Simulation summary

| compound | space group | system | functional | result |
|---|---|---|---|---|
| GeSnO2 | P4mm | at 2 GPa | HSE03+SOC | theoretical minimum direct band gap 2.002 eV |
| trigonal Sn2TiS4Se2 | P-3m1, trigonal | ε_biax = -1.6% in the (0001) plane | PBE+D3(BJ) | unit-cell edge length a 3.579 Å; cell length c 17.60 Å; crystal density 4.860 g cm⁻³; average nearest-neighbor distance 2.550 Å; min. Sn–1NN distance 2.561 Å; maximum first-shell Sn–neighbour separation r_max 2.662 Å |